DFT results

compound & space group & system & method & remark & result \\
\hline
low-density non-crystalline InGaZnO$_{4}$ (mass density 4.75 g/cm³) & - & nearest metal to an H on metal at an O vacancy holding one H (charge -1; with two electrons trapped on metals) & HSE06 ΔSCF on r2SCAN geometries & not checked against measurements; a learned potential made the glass; without the cell's charged background, about 0.2 eV higher per unit of positive charge; some sites may ionize in a larger cell; most sites are probably less stable than at charge +1 & Zn 2p core-level shift (CLS) averaged over 4 Zn sites and referenced to the mean Zn binding energy in the defect-free film -0.21 eV; minimum Zn 2p core-level shift (CLS) across 4 Zn sites, referenced to the mean Zn binding energy in the defect-free film -0.84 eV; E$_{b}$(Zn 2p, highest of 4 Zn sites) − E$_{b}$(Zn 2p, defect-free film mean) 0.30 eV \\
ZnF2 adsorbed on Ir(111) & - & - & optB88-vdW//rev-vdW-DF2 & the same calculation in rev-vdW-DF2 missed its lab check on binding energies & free energy of adsorption with harmonic vibrational contributions at 200 °C and 10 Pa -0.31 eV; free energy of adsorption with harmonic vibrational contributions at 300 °C and 10 Pa -0.10 eV; free energy of adsorption with harmonic vibrational contributions at 400 °C and 10 Pa 0.11 eV \\
amorphous HfO2 with 6.7 OH per nm² & - & reaction O-H* + Hf(NMe2)4 → O-Hf(NMe2)3* + HNMe2 (Hf(NMe2)4 = tetrakis(dimethylamido)hafnium) at a full inhibitor layer of CF3COOH (bound by CF3COOH + OH* → C2O2F3* + H2O; 4.2 per nm²), less one molecule per cell,, 1.19 nm² cell, gas at 10 Pa & transition-state theory on r2SCAN+rVV10 & not checked against measurements; from a constrained structure, not a true saddle; one patch of a glass that a learned potential made; with estimated vibrations & log10(net TOF / s⁻¹) at 150 °C, without competing reactions -0.1; log10(net TOF / s⁻¹) at 250 °C, without competing reactions -1.1; log10(net TOF / s⁻¹) at 350 °C, without competing reactions -1.8 \\
interstitial O$_{2}$ in amorphous Ga-Zn-O (Ga:Zn = 1:1) & - & void-adjacent site where it sits as triplet O$_{2}$ in charge state 0, neither O bonded to a metal & HSE06 & a learned potential made the glass; not checked against measurements, and a related check on crystals missed; one site in one model & effective correlation energy U 0.13 eV \\
gas-phase dissociative ionization e⁻ + SiF4(NMe3) → SiF4 + NMe3⁺ + 2 e⁻ & - & - & PBE0-D3(BJ)//ωB97X-D3(BJ) & not checked against measurements & thermodynamic energy threshold E$_{thr}$ at 0 K 8.04 eV \\
SiCl$_{3}$CH$_{3}$ on Ni-terminated δ-Ni$_{2}$Si(100), indexed with b < a < c & - & - & r2SCAN+rVV10//rev-vdW-DF2 & the same calculation in rev-vdW-DF2 missed its lab check & surface binding energy of the adsorbate, E$_{b}$ (negative if bound) -1.26 eV; formation energy referenced to gas-phase CH$_{4}$, SiH$_{4}$, HCl and H$_{2}$ -3.75 eV \\
the aqueous cleavage of the Si-N bond of Si(NH2)2-NH in the ring Si(NH2)2NH(SiH2NH) (a cluster model of silicon nitride) by water (helped by H3PO4) & - & 3 further explicit waters, etchant at 1 mol/L, associative path & LC-ωPBE-D3(BJ)/SMD//B3LYP-D4 & this method missed its lab check & ΔG(separated reactants → reactant complex) at 25 °C -2.0 kJ mol⁻¹; Gibbs free energy change at 25 °C from the separated reactants to transition state 1 (Si-O bond-forming step) 6.7 kJ mol⁻¹; Gibbs energy change from the separated reactants to the first intermediate (adduct) at 25 °C -37.1 kJ mol⁻¹; ΔG‡ of TS2 (2 H transfers) measured from the separated reactants at 25 °C -38.4 kJ mol⁻¹; G$_{rel}$ of intermediate 2 (adduct, 25 °C, reference: reactants at infinite separation) -92.4 kJ mol⁻¹; G(TS3, 2 H transfers) − ΣG(isolated reactants) at 25 °C -66.9 kJ mol⁻¹ \\
amorphous In-Zn-O with In:Zn = 1:3 & - & In atom (bonded to 6 O; 3.28 Å from the defect) at an O vacancy holding one H (charge +1; as H on metal; the missing O was bonded to 1 In and 3 Zn; nearest metals Zn at 1.9 Å, Zn at 1.9 Å, Zn at 2.5 Å, In at 2.7 Å and In at 3.3 Å) & r2SCAN & such values missed their lab check, which had only other elements; a learned potential made the glass; the structure isn't a minimum in HSE06; the sign means little, as η is near 1 & ¹¹⁵In nuclear quadrupole coupling constant (C_Q) 156 MHz; electric-field-gradient (EFG) asymmetry η 0.90 \\
zirconium monosilicide (ZrSi) & No. 63 & off-stoichiometric, +0.2 at.% Zr & r2SCAN + dilute-defect thermodynamics & this method missed its lab check on diffusion in compounds; a lower path may exist & Q$_{eff}$ for Si vacancy-mediated diffusion, ∥ b, 300 °C (E$_{f}$ + E$_{m}$) 5.43 eV; Q$_{eff}$ for Zr vacancy-mediated diffusion, ∥ b, 300 °C (E$_{f}$ + E$_{m}$) 8.96 eV; effective activation energy for diffusion along b via the Si antisite-vacancy pair at 300 °C (formation + migration) 14.36 eV; effective activation energy for diffusion along b via the Zr antisite-vacancy pair at 300 °C (formation + migration) 4.47 eV; effective diffusion activation energy parallel to b at 300 °C, divacancy mechanism, including formation and migration terms 6.78 eV; effective Arrhenius activation energy at 300 °C for interstitial diffusion of Si along [010], defect formation included 9.28 eV \\
the gas-phase dissociative ionization e⁻ + Re(NMe2) → Re + NMe2⁺ + 2 e⁻ & - & - & r2SCAN-D4//ωB97X-D3(BJ) & not checked against measurements; a ground state's spin is unsure; the ion is taken intact, though it has a lower isomer & thermodynamic energy threshold E$_{thr}$ at 0 K 11.01 eV \\
hafnium orthosilicate (HfSiO$_{4}$) & No. 141 & point defect Ti$_\text{Hf}$, charge state 0 & r2SCAN & such values missed their lab check; the frozen core may make Si's shifts 10 to 20% too large & ΔE$_{B}$(Si 2p) relative to the perfect crystal (initial state, mean of 2 atoms 3.0 Å from the defect centre) -0.04 eV; ΔE$_{B}$(Si 2p) relative to the perfect crystal (initial state, mean of 4 atoms 3.6 Å from the defect centre) 0.06 eV \\
aqueous half-reaction [Pd(OH)4(H2O)2] + 2 H⁺ + 2 e⁻ ⇌ [Pd(OH)2(H2O)2] + 2 H2O & - & - & r2SCAN-D4/SMD//B3LYP-D4 with no outer waters & the same calculation in ωB97M-V/SMD missed its lab check; the method's mean absolute error on like measurements is 0.26 V & standard reduction potential vs. SHE 1.12 V \\
alpha-quartz silicon dioxide & - & P$_\text{Si}$–N$_\text{O}$ complex, charge state 0 & r2SCAN & such values missed their lab check & ΔE$_{B}$(O 1s) relative to the perfect crystal (initial state, mean of 3 atoms 2.0 Å from the defect centre) 0.76 eV; Si 2p XPS binding energy shift from the pristine host (initial-state approximation, one atom 2.3 Å away from the defect center) -0.63 eV; O 1s XPS binding energy shift from the pristine host (initial-state approximation, one atom 3.0 Å away from the defect center) -0.34 eV; Si 2p XPS binding energy shift from the pristine host (initial-state approximation, one atom 3.1 Å away from the defect center) 0.33 eV; initial-state O 1s BE shift vs. pristine bulk (one atom at 3.3 Å from the defect center, lower-valued of 2 distinct environments there) -0.35 eV; initial-state O 1s core-level shift (CLS, binding-energy scale) from pristine bulk for one atom in the shell 3.3 Å from the defect center, higher in value of the shell's 2 site classes 0.09 eV \\
amorphous oxide with a metal composition of In:Ga:Zn = 1:3:2 & - & O atom (bonded to 1 In, 2 Ga and 1 Zn; 2.70 Å from the defect) at an O vacancy holding one H (charge -1; as H on metal; the missing O was bonded to 1 In and 3 Ga; nearest metals Ga at 1.8 Å, Ga at 2.2 Å, In at 2.2 Å, Ga at 2.4 Å and Ga at 3.0 Å) & HSE06 on r2SCAN geometries & such values missed their lab check; a learned potential made the glass; metals trap two of the electrons, and in HSE06 such forms are almost never as stable as charge +1; includes a lasting rearrangement of the glass & ¹⁷O quadrupole coupling C_Q (eQV_zz/h) 2.05 MHz \\
hydrogen interstitial near the heterointerface of an amorphous Al$_{2}$O$_{3}$ film on amorphous In$_{3}$GaZn$_{2}$O$_{8}$ & - & depth of 0.2 Å in amorphous Al$_{2}$O$_{3}$ from interface 2, 1 O neighbor(s) in charge state +1, 1 Ga neighbor(s) in charge state -1 & HISS & one site in one model; the H stays a proton, with its electrons on the stack's own atoms; the same calculation in HSE06 missed its lab check & effective correlation energy U_eff at charge state 0 -2.69 eV \\
surface reaction Si$_{3}$H$_{8}$* + I* → SiH$_{3}$SiH$_{2}$SiH$_{2}$* + HI* on the Si-terminated NbSi$_{2}$(10-12) surface & - & - & optB88-vdW//rev-vdW-DF2 & the same calculation in rev-vdW-DF2 missed its lab check; no saddle was found on the path & ΔE$_{max}$ of the proposed path vs. separately adsorbed reactants 1.24 eV \\